Simulation summary

With PBEsol, with the gap widened to HSE06's, we obtain for AgGaAl2As2Te2 in P-4m2 (carriers: electrons) an electronic part of the relative permittivity after widening the bandgap to that of HSE06 of 8.6 and an ε_static (Eg widened to the HSE06 value) of 10.6.

Calculations on MgCdZn2S4 in I-42m with PBEsol, with the gap widened to HSE06's yield an electronic part of the relative permittivity after widening the bandgap to that of HSE06 of 4.8 and an ε_static (Eg widened to the HSE06 value) of 8.1.

With PBEsol, with the gap widened to HSE06's, we obtain for NaSrP in P-62m an electronic part of the relative permittivity after widening the bandgap to that of HSE06 of 6.7 and an ε_static (Eg widened to the HSE06 value) of 17.4.

With PBEsol, with the gap widened to HSE06's, we obtain for MgAl2GeN4 in I-42m an electronic part of the relative permittivity after widening the bandgap to that of HSE06 of 4.3 and an ε_static (Eg widened to the HSE06 value) of 8.2.

With PBEsol, with the gap widened to HSE06's, we obtain for SrAuO2 in C2/m an electronic part of the relative permittivity after widening the bandgap to that of HSE06 of 5.2 and an ε_static (Eg widened to the HSE06 value) of 14.2.

With PBEsol, with the gap widened to HSE06's, we obtain for MgIn2Te4 in I-4 an electronic part of the relative permittivity after widening the bandgap to that of HSE06 of 7.8 and an ε_static (Eg widened to the HSE06 value) of 10.8.

Calculations on Zn2SnSiP4 in I-4 with PBEsol, with the gap widened to HSE06's yield an electronic part of the relative permittivity after widening the bandgap to that of HSE06 of 9.8 and an ε_static (Eg widened to the HSE06 value) of 11.9.

Calculations on BaCaSn in Pnma with PBEsol, with the gap widened to HSE06's yield an electronic part of the relative permittivity after widening the bandgap to that of HSE06 of 16.5 and an ε_static (Eg widened to the HSE06 value) of 33.9.

With PBEsol, with the gap widened to HSE06's, we obtain for chalcopyrite BeSiP2 (carriers: electrons) an electronic part of the relative permittivity after widening the bandgap to that of HSE06 of 8.5 and an ε_static (Eg widened to the HSE06 value) of 9.6.

With PBEsol, with the gap widened to HSE06's, we obtain for BaSi7P10 in P1 an electronic part of the relative permittivity after widening the bandgap to that of HSE06 of 10.1 and an ε_static (Eg widened to the HSE06 value) of 14.7.

With PBEsol, with the gap widened to HSE06's, we obtain for CsAuTe in Pmma (carriers: electrons) an electronic part of the relative permittivity after widening the bandgap to that of HSE06 of 5.5 and an ε_static (Eg widened to the HSE06 value) of 9.1.

With PBEsol, with the gap widened to HSE06's, we obtain for ilmenite NaNbO3 an electronic part of the relative permittivity after widening the bandgap to that of HSE06 of 3.6 and an ε_static (Eg widened to the HSE06 value) of 14.8.

Calculations on Sb4Se3S3 in P21/m with PBEsol, with the gap widened to HSE06's yield an electronic part of the relative permittivity after widening the bandgap to that of HSE06 of 12.2 and an ε_static (Eg widened to the HSE06 value) of 64.9.

With PBEsol, with the gap widened to HSE06's, we obtain for Cd2ZnSe3 in Imm2 an electronic part of the relative permittivity after widening the bandgap to that of HSE06 of 6.3 and an ε_static (Eg widened to the HSE06 value) of 9.9.

With PBEsol, with the gap widened to HSE06's, we obtain for ordered In0.75Al0.25P in I-42m (carriers: holes) an electronic part of the relative permittivity after widening the bandgap to that of HSE06 of 8.6 and an ε_static (Eg widened to the HSE06 value) of 11.5.

With PBEsol, with the gap widened to HSE06's, we obtain for Ag2GaAlS4 in I-4 an electronic part of the relative permittivity after widening the bandgap to that of HSE06 of 5.5 and an ε_static (Eg widened to the HSE06 value) of 8.4.

Calculations on Ga2SiTe in I-42d with PBEsol, with the gap widened to HSE06's yield an electronic part of the relative permittivity after widening the bandgap to that of HSE06 of 12.1 and an ε_static (Eg widened to the HSE06 value) of 14.6.

With PBEsol, with the gap widened to HSE06's, we obtain for CuZn2AlTe4 in I-4 (carriers: electrons) an electronic part of the relative permittivity after widening the bandgap to that of HSE06 of 7.8 and an ε_static (Eg widened to the HSE06 value) of 10.0.

With PBEsol, with the gap widened to HSE06's, we obtain for SrMg2P2 in P-3m1 an electronic part of the relative permittivity after widening the bandgap to that of HSE06 of 7.1 and an ε_static (Eg widened to the HSE06 value) of 14.1.

With PBEsol, with the gap widened to HSE06's, we obtain for Cs2Ag2HfS4 in C222 an electronic part of the relative permittivity after widening the bandgap to that of HSE06 of 4.2 and an ε_static (Eg widened to the HSE06 value) of 9.3.

Calculations on AgMg2AlTe4 in I-42m (carriers: electrons) with PBEsol, with the gap widened to HSE06's yield an electronic part of the relative permittivity after widening the bandgap to that of HSE06 of 6.0 and an ε_static (Eg widened to the HSE06 value) of 8.2.

With PBEsol, with the gap widened to HSE06's, we obtain for BaO3 in Aea2 an electronic part of the relative permittivity after widening the bandgap to that of HSE06 of 2.8 and an ε_static (Eg widened to the HSE06 value) of 10.0.

With PBEsol, with the gap widened to HSE06's, we obtain for BaAs2O6 in P-31m an electronic part of the relative permittivity after widening the bandgap to that of HSE06 of 3.1 and an ε_static (Eg widened to the HSE06 value) of 10.8.

Calculations on CaMg5P4 in P-3m1 with PBEsol, with the gap widened to HSE06's yield an electronic part of the relative permittivity after widening the bandgap to that of HSE06 of 7.7 and an ε_static (Eg widened to the HSE06 value) of 18.4.

Calculations on LiCd2InSe4 in Cm with PBEsol, with the gap widened to HSE06's yield an electronic part of the relative permittivity after widening the bandgap to that of HSE06 of 5.8 and an ε_static (Eg widened to the HSE06 value) of 9.5.

Calculations on Sr2GeSe2S2 in Ama2 with PBEsol, with the gap widened to HSE06's yield an electronic part of the relative permittivity after widening the bandgap to that of HSE06 of 5.1 and an ε_static (Eg widened to the HSE06 value) of 11.5.

With PBEsol, with the gap widened to HSE06's, we obtain for Zn2GeSe4 in I-42m an electronic part of the relative permittivity after widening the bandgap to that of HSE06 of 6.4 and an ε_static (Eg widened to the HSE06 value) of 9.4.

Calculations on ZnCN2 in I-42d with PBEsol, with the gap widened to HSE06's yield an electronic part of the relative permittivity after widening the bandgap to that of HSE06 of 3.3 and an ε_static (Eg widened to the HSE06 value) of 6.6.

Calculations on cubic CaZrF6 in Fm-3m with PBEsol, with the gap widened to HSE06's yield an electronic part of the relative permittivity after widening the bandgap to that of HSE06 of 1.8 and an ε_static (Eg widened to the HSE06 value) of 5.7.

Calculations on CdAlSbTe in R3m with PBEsol, with the gap widened to HSE06's yield an electronic part of the relative permittivity after widening the bandgap to that of HSE06 of 9.0 and an ε_static (Eg widened to the HSE06 value) of 11.4.

Calculations on ZrGe2O6 in P-31m (carriers: electrons) with PBEsol, with the gap widened to HSE06's yield an electronic part of the relative permittivity after widening the bandgap to that of HSE06 of 4.1 and an ε_static (Eg widened to the HSE06 value) of 23.0.

Calculations on CsRb(SH)2 in I4/m with PBEsol, with the gap widened to HSE06's yield an electronic part of the relative permittivity after widening the bandgap to that of HSE06 of 3.2 and an ε_static (Eg widened to the HSE06 value) of 9.7.